Computed values

r2SCAN meta-GGA gives rhombohedral Sc2Ni3Rh [#166] (remark: metallic, and in good metals electrons carry most of the heat) a bulk over shear modulus of 2.67, a longitudinal sound speed of 5.83 km/s, a transverse sound speed of 2.92 km/s, a mean sound speed of 3.27 km/s, a Debye temperature of 403 K and a minimum lattice thermal conductivity of 1.1 W/(m K).
r²SCAN+rVV10 predicts that tetragonal Cs2CeS2Cl2 [#139] has a volume of 35.0 Å³ per atom.
r²SCAN+U predicts that orthorhombic Cs4PuBr6 [#64] has a mean Bader charge (Cs) of 0.85 e, a mean Bader charge (Pu) of 1.48 e and a mean Bader charge (Br) of -0.81 e.
r2SCAN meta-GGA gives rhombohedral DyCo12B6 [#166] a states at the Fermi level per eV per atom of its element (Dy 5d) of 0.27, a states at the Fermi level per eV per atom of its element (Co 3d) of 0.74 and a states at the Fermi level per eV per atom of its element (B 2p) of 0.16.
r2SCAN meta-GGA predicts that monoclinic CaAu11Sn [#12] has a states at Fermi level with spin-orbit coupling of 0.28 per eV per atom.
r2SCAN meta-GGA predicts that HoAu3 [Pmmn] has a formation energy of -0.79 eV per atom.
r²SCAN+rVV10 gives orthorhombic EuICl [#62] an other spins edge below the valence band top of 2.64 eV and an other spins edge above the conduction band bottom of 0.41 eV.
r²SCAN+SOC gives orthorhombic Ni14CuIn [#38] a magnetic anisotropy constant of 0.22 MJ/m³, a magnetic anisotropy energy of 0.018 meV per magnetic atom, a magnetic anisotropy field of 0.96 T, a magnetic hardness parameter of 0.91, a bound on the energy product of 67 kJ/m³ and a spin magnetisation of 0.58 T.
r2SCAN meta-GGA predicts that Rb2In7Bi [P-4m2] has a formation energy of -0.24 eV per atom.
r²SCAN+rVV10 gives triclinic C16H16N2O2S [#2] a field gradient Vzz (S) of 20.1 ×10²¹ V/m², a field gradient's asymmetry (S) of 0.88, a quadrupole coupling size (S) of 33.8 MHz and a highest NQR line (S) of 19.0 MHz.
r2SCAN meta-GGA predicts that tetragonal Y2CdGe2 [#127] has an electrons per atom (filled shells, Ge 4p) of 3.2 and a band centre from the Fermi level (filled shells, Ge 4p) of -2.88 eV.
r²SCAN+rVV10 gives monoclinic La5Si5I3 [#12] a volume of 29.2 Å³ per atom.
HSE06 hybrid DFT gives tetragonal BaMnPF [#129] a calculated least direct gap of 1.92 eV.
HSE06 hybrid DFT gives cubic Lu2Rh2O7 [#227] a calculated band gap of 0.82 eV.
r2SCAN meta-GGA gives CsRbAgF4 [Cmcm] a states at the Fermi level per eV per atom of its element (Ag 4d) of 0.37 and a states at the Fermi level per eV per atom of its element (F 2p) of 0.063.
r2SCAN meta-GGA predicts that orthorhombic LuB2C [#55] has an interband ε2 (0.5 eV) of 33, an interband ε2 (0.75 eV) of 21, an interband ε2 (1 eV) of 13, an interband ε2 (1.25 eV) of 13, an interband ε2 (1.5 eV) of 11 and an interband ε2 (2 eV) of 8.6.